Calculated properties

According to r²SCAN+U shifted to the HSE06 gap, LiCrVO4 (Imma) has a refractive index n$_{a}$ at 589 nm of 2.20, a RI at 589 nm (along b) of 2.13 and a RI at 589 nm (along c) of 2.32.
At the r²SCAN+U shifted to the HSE06 gap level, ZnTiW(PO$_{4}$)$_{3}$ (R3c, No. 161) shows an index of refraction at 589 nm for light polarized perpendicular to the c-axis of 1.87 and a RI at 589 nm (along c) of 1.65.
According to r²SCAN+rVV10 shifted to the HSE06 gap, In$_{2}$Sn$_{3}$Br$_{8}$ (C2/m, No. 12) has a RI at 589 nm (along b) of 2.47, a refractive index n at 33° from [100] (λ = 589 nm) of 2.62 and an index of refraction at 589 nm for light polarized 33° from the c-axis of 2.72.
At the r²SCAN+rVV10 shifted to the HSE06 gap level, EuCl$_{2}$ (europium(II) chloride) (Pnma, No. 62) shows a refractive index n$_{a}$ at 589 nm of 1.89, a RI at 589 nm (along b) of 1.90 and a RI at 589 nm (along c) of 1.90.
At the r²SCAN+rVV10 shifted to the HSE06 gap level, Ca3CdBr6Cl2 (C2/m) shows an index of refraction at 589 nm for light polarized 32° from the c-axis of 1.83, a RI at 589 nm (along b) of 1.85 and a refractive index n at 28° from [100] (λ = 589 nm) of 1.86.
According to r²SCAN+U shifted to the HSE06 gap, FeOsO4 (I41md) has an index of refraction at 589 nm for light polarized perpendicular to the c-axis of 3.83 and a RI at 589 nm (along c) of 3.48.
At the r²SCAN shifted to the HSE06 gap level, Ba4Sb2O9 (P63/m) shows an index of refraction at 589 nm for light polarized perpendicular to the c-axis of 1.88 and a RI at 589 nm (along c) of 1.86.
At the r²SCAN shifted to the HSE06 gap level, PbEuF$_{7}$ (P2$_{1}$, No. 4) shows a refractive index n at 15° from [100] (λ = 589 nm) of 1.47, a RI at 589 nm (along b) of 1.48 and an index of refraction at 589 nm for light polarized 27° from the c-axis of 1.49.
At the r²SCAN shifted to the HSE06 gap level, Zr$_{6}$Nb$_{2}$O$_{17}$ (C2, No. 5) shows a refractive index at 589 nm nearly normal to the bc plane of 2.29, a RI at 589 nm (along b) of 2.30 and an index of refraction at 589 nm for light polarized 4° from the c-axis of 2.37.
At the r²SCAN shifted to the HSE06 gap with spin–orbit coupling level, Sr3UO6 (P21/c) shows an index of refraction at 589 nm for light polarized 19° from the c-axis of 1.91, a RI at 589 nm (along b) of 1.93 and a refractive index n at 15° from [100] (λ = 589 nm) of 1.94.
According to r²SCAN+rVV10 shifted to the HSE06 gap, Ta$_{3}$SeBr$_{7}$ (P3m1, No. 156) has an index of refraction at 589 nm for light polarized perpendicular to the c-axis of 2.33 and a RI at 589 nm (along c) of 2.76.
At the r²SCAN+U shifted to the HSE06 gap level, MnSn(PO$_{4}$)$_{2}$ (P2$_{1}$/m, No. 11) shows a refractive index n at 31° from [100] (λ = 589 nm) of 1.72, a refractive index n at 5° from [010] (λ = 589 nm) of 1.72 and an index of refraction at 589 nm for light polarized 30° from the c-axis of 1.73.